First-principles data

crystal; symmetry; theory; energy of mixing from GaBiS2 and GaSbS2 in the R-3m structure [meV/atom]
BiGa4Sb3S8; R-3m, #166; r2SCAN meta-GGA; 1.875